Simulation summary

1. gas-phase cleavage of the parent ion IrClBr⁺ into the fragment ion IrCl⁺ and atomic Br: ωB97M-V//ωB97X-D3(BJ) (remark: not checked against measurements; includes a large, rough spin-orbit shift; a ground state's spin is unsure) E_diss at 0 K 2.43 eV
2. bare monoclinic HfO2(001), etch step *HfF2 + HF(g) → *HfF2-F + H (on 1 O) (HF splitting its H-F bond; once the site has reacted with 2 HF), 1.06 nm² cell: r2SCAN+rVV10 (remark: not checked against measurements; a barrierless path may exist; a higher saddle may lie on the way; a lower path may exist; the product is barely a minimum; the saddle covers only a later part of the step; the saddle covers only part of the step; the saddle may be that of another motion; the surface is metastable, as it has a lower form) transition-state energy relative to the final state, E_TS − E_FS 0.00 eV
3. beta-Ga2O3, complex of the gallium vacancy and an interstitial hydrogen atom, charge -1, spin 1/2, on the Ga site with 4 O at a mean 1.84 Å, about Cs symmetry, nucleus: Ga with 4 O at 1.82 to 1.86 Å, 4.27 Å from the atom with the most spin: PBEsol on HSE06 geometries C_Q(⁶⁹Ga) 15.0 MHz, Voronoi spin population of the atom 0.000 electrons
4. interstitial H in amorphous In-Ga-O with an In/Ga atomic ratio of 1/2, charge state q = +1, hydroxyl with r(O–Ga) = 1.86, 1.88 Å and r(H···O) = 1.68 Å to the next O: DFT (r2SCAN) (remark: a learned potential made the glass; this method's wavenumbers just missed their lab check) harmonic ν(O-H) 3120 cm⁻¹, oxygen–hydrogen bond length 0.994 Å, QTAIM charge of H 0.66 e
5. tetragonal SrAg2Si2 (strontium silver silicide) [I4/mmm, #139]: r2SCAN + Boltzmann transport (remark: this method missed its lab check) ρ_a(373 K), phonon-limited 15.5 uOhm cm, ρ_c(373 K), phonon-limited 9.88 uOhm cm, orientationally averaged phonon-limited resistivity at 373 K 13.0 uOhm cm
6. clean Ir(111), O atom (bonded to C, and to Ir of the surface; accepting an H bond from O) of intact adsorbed hexafluoroacetylacetone (enol), adsorbate coverage of 0.98 per nm²: r2SCAN+rVV10 d_O-C 1.39 Å, adsorbate–surface O–Ir bond length 2.04 Å, acceptor···H separation in the H bond accepted from O–H 1.66 Å, height relative to the topmost heavy atom of the surface before adsorption 2.0 Å
7. 4H-SiC [P63mc, #186], complex of a carbon-on-silicon antisite and an interstitial hydrogen atom, hexagonal Si site, spin moment 0 μB in charge state +1 and 1 μB in charge state 0, metastable in charge state +1: hybrid DFT (HSE06) (remark: such values missed their lab check) Franck–Condon shift d_FC in charge state +1, from the geometry of charge state 0 0.34 eV, S_HR in charge state +1, from the geometry of charge state 0 3.9, effective phonon energy ħΩ in charge state +1, along the +1/0 configuration coordinate 79 meV, Franck–Condon shift d_FC in charge state 0, from the geometry of charge state +1 0.33 eV, S_HR in charge state 0, from the geometry of charge state +1 3.8, effective phonon energy ħΩ in charge state 0, along the +1/0 configuration coordinate 77 meV
8. Na2HgPb [Cmcm], r2SCAN structure, axes c < b < a: hybrid DFT (HSE06) average carrier speed at the Fermi level 5.60 ×10⁵ m/s
9. non-crystalline Si3N4 with 4.3 surface NH2 and 4.3 surface NH per square nanometer, reaction N-H* + Ru(EtCp)2 → N-Ru(EtCp)* + EtCpH (Ru(EtCp)2 = bis(ethylcyclopentadienyl)ruthenium) at a full inhibitor layer of CF3COOH (bound by CF3COOH + NH2* → C2O2F3* + NH3; 3.4 per nm²), less one molecule per cell,, 1.16 nm² surface unit cell, gas-phase pressure of 10 Pa: transition-state theory on r2SCAN+rVV10 (remark: not checked against measurements; its edge-sharing tetrahedra may be unusually reactive; one patch of a glass that a learned potential made; the slab has a lower form; with estimated vibrations) log10(net TOF / s⁻¹) at 150 °C, without competing reactions -25.9, log10(net TOF / s⁻¹) at 250 °C, without competing reactions -21.2, log10(net TOF / s⁻¹) at 350 °C, without competing reactions -18.0
10. wurtzite-structure Zn0.67Mg0.33O with 4.17% cation-site occupancy by hafnium and 4.17% charge-compensating metal-site vacancies, unstressed single-domain crystal, disorder represented by a single Zn28Mg16Hf2O48 quasirandom cell: DFT (LDA) (remark: the same calculation in r2SCAN+rVV10 missed its lab check) piezo coefficient d33 36.0 pm/V, piezo coefficient d31 -13.6 pm/V, piezo coefficient d15 -8.9 pm/V, piezoelectric strain coefficient d33,f of a laterally clamped film, along c 14.10 pm/V
11. bare Ru(0001), O atom (in C6H5CoO; bonded to C, and to Ru of the surface) of reacted CoCp(CO)2 (split into C6H5CoO (on Ru) and CO (on Ru)), coverage 0.99 per nm²: r2SCAN ΔSCF on r2SCAN+rVV10 geometries (remark: its lab check passed, but had no case like this; other products may be lower) O 1s binding energy (referenced to the Fermi level, calibrated to one measured line) 530.88 eV
12. amorphous SiO2 with a surface OH concentration of 4.1 × 10¹⁴ cm⁻², etch step (*O)3SiF + COF2(g) → (*O)2SiF2 + *OCOF (COF2 breaking the Si-O back bond), attack on the 1.63 Å bond of the Si with pre-reaction bonds to F (1.58 Å) and O (1.60, 1.61, 1.63 Å), in a cell of 1.45 nm²: transition-state theory on r2SCAN+rVV10 (remark: this method missed its lab check on barriers; one patch of a glass that a learned potential made; one site of one small amorphous model; the reference surface relaxed to a lower form; the surface is metastable, as it has a lower form) common logarithm of the rate in s⁻¹ per empty site for crossing the barrier from the gas at 1 Torr and 25 °C -22.9, common logarithm of the rate in s⁻¹ per empty site for crossing the barrier from the gas at 1 Torr and 250 °C -12.9, common logarithm of the rate in s⁻¹ per empty site for crossing the barrier from the gas at 1 Torr and 600 °C -7.3, log10 of the forward rate constant (s⁻¹) at 25 °C, starting from the adsorbed reactant -20.0, log10 of the forward rate constant (s⁻¹) at 250 °C, starting from the adsorbed reactant -6.8, log10 of the forward rate constant (s⁻¹) at 600 °C, starting from the adsorbed reactant 0.3
13. zinc-blende AlP, phosphorus-site germanium: DFT (r2SCAN) (remark: this charge state isn't settled) QTAIM charge of the Ge atom with the defect in the +1 charge state -1.58 e
14. SiH(NMe2)3 adsorbed on bare monoclinic ZrO2(-111), molecular adsorption, coverage 0.75 nm⁻²: r2SCAN+rVV10 (remark: not checked against measurements) E_ad (negative values indicate attraction to the surface) -1.88 eV
15. pristine (100) surface of TiN, reaction Ru(tmm)(CO)3 → Ru(tmm)(CO)2* + CO* (Ru(tmm)(CO)3 = tricarbonyl(trimethylenemethane)ruthenium) at a full inhibitor layer of benzenethiol (bound by PhSH → C6H5S* + ½ H2; 2.8 per nm²), less one molecule per cell,, 1.78 nm² surface unit cell, gas-phase pressure of 10 Pa: transition-state theory on rev-vdW-DF2//r2SCAN+rVV10 (remark: not checked against measurements; a spectator ligand has slipped on or left its metal; an unconfirmed saddle; with estimated vibrations) lg(k_rev/s⁻¹), T = 250 °C -0.5
16. one fluorine atom substituting for silicon in the uppermost plane of the silicon-terminated (112) face of tetragonal MoSi2, F displaced from the lattice site after relaxation: r2SCAN+rVV10 on rescaled rev-vdW-DF2 geometries (remark: the same calculation in rev-vdW-DF2 missed its lab check on pure metals) F_Si defect formation energy with chemical potentials fixed by gas-phase HF minus ½ H2 for F and the elemental solid for Si -0.22 eV, solute segregation energy (zero at the corresponding site 4.4 Å deep, negative where this site is more stable) -3.69 eV
17. N–Cs pair (neutral atoms, isolated), lowest electronic state found, relative to the separated-atom limit: scalar-relativistic CCSD(T) (remark: not checked against measurements) interaction energy at a separation of 1.1 Å 42.84 eV, interaction energy at a separation of 1.2 Å 25.77 eV, interaction energy at a separation of 1.3 Å 15.34 eV, interaction energy at a separation of 1.4 Å 9.052 eV, interaction energy at a separation of 1.5 Å 5.298 eV, interaction energy at a separation of 1.6 Å 3.080 eV
18. c-BN, nitrogen-site arsenic, with 1 × 10²⁰ cm⁻³ of charge-neutral defects: r2SCAN + T-matrix and Boltzmann transport (remark: this method missed its lab check) lattice thermal conductivity reduction at 300 K 59 %, Δ(1/κ) at 300 K 1.8 m K/kW
19. freestanding Hf0.5Zr0.5O2 membrane with (101) faces and 8 cation layers, derived from the polar oIII polymorph (Pca2_1), polar axis: c, ordering: alternate Hf and Zr planes, cell area: 37 Å², adsorbed per face: 1 H2O/cell, positive-to-negative face transfer: 1 H⁺/cell: r2SCAN+rVV10 (remark: not checked against measurements) percentage change from bulk in the separation of cation layers 1 and 2 (labelled from the positively polarised face) -9.3 %, percentage change from bulk in the separation of cation layers 2 and 3 (labelled from the positively polarised face) 1.2 %, percentage change from bulk in the separation of cation layers 3 and 4 (labelled from the positively polarised face) 0.5 %, percentage change from bulk in the separation of cation layers 4 and 5 (labelled from the positively polarised face) -0.3 %, percentage change from bulk in the separation of cation layers 5 and 6 (labelled from the positively polarised face) -1.0 %, percentage change from bulk in the separation of cation layers 6 and 7 (labelled from the positively polarised face) 2.0 %
20. Bi at the fcc Cu Σ17(410)[001] symmetric tilt grain boundary, A = 0.79 nm² per solute: RPBE (remark: the same calculation in r2SCAN missed its lab check) min E_seg vs. substitutional solute in bulk Cu (E_seg < 0: segregation favored) -1.52 eV
21. bare, unpassivated (110) RuAl, C atom (bonded to O, and to Ru of the surface) of intact adsorbed CO, adsorbate coverage of 1.00 per nm²: PBEsol ΔSCF on r2SCAN+rVV10 geometries (remark: not checked against measurements) ΔBE(C 1s) vs. C bonded to O in CO(g) (adsorbate-free surface work function Φ added) -5.90 eV
22. the gas-phase ligand exchange TiCl4 + SiH2Cl2 → TiHCl3 + SiHCl3: transition-state theory with Eckart tunneling on PBE0-D3(BJ)//ωB97X-D3(BJ) (remark: not checked against measurements; part of the path wasn't followed, so the barrier may be higher) common logarithm of the high-pressure limiting rate coefficient in cm³ molecule⁻¹ s⁻¹ at 100 °C -28.5, common logarithm of the high-pressure limiting rate coefficient in cm³ molecule⁻¹ s⁻¹ at 200 °C -25.6, common logarithm of the high-pressure limiting rate coefficient in cm³ molecule⁻¹ s⁻¹ at 300 °C -23.7, common logarithm of the high-pressure limiting rate coefficient in cm³ molecule⁻¹ s⁻¹ at 400 °C -22.3
23. Ti_Si in ScSi(010) (Sc-terminated, site depth 0.4 Å), axes c < a < b: r2SCAN+rVV10 on rescaled rev-vdW-DF2 geometries (remark: the same calculation in rev-vdW-DF2 missed its lab check on pure metals; magnetic, but relaxed without spin; reference state: run without spin, though it may be magnetic) solute segregation energy (zero at the corresponding site 5.4 Å deep, negative where this site is more stable) -0.25 eV
24. amorphous In-Ga-Zn oxide (In:Ga:Zn = 4:2:3), Zn atom (bonded to 5 O; 2.81 Å from the defect) at interstitial H (charge +1; as a hydroxyl; nearest metals Zn at 2.5 Å, Zn at 2.7 Å, Zn at 2.8 Å, In at 2.9 Å and Ga at 3.6 Å): DFT (r2SCAN) (remark: not checked against measurements; a learned potential made the glass; without the cell's charged background, about 0.2 eV higher per unit of positive charge; with the core hole its sign may differ) Zn 1s binding energy shift without final-state effects, relative to the Zn average in the defect-free film -0.15 eV, initial-state contribution to the Zn 1s binding energy shift, referenced to the same atom with no defect present 0.09 eV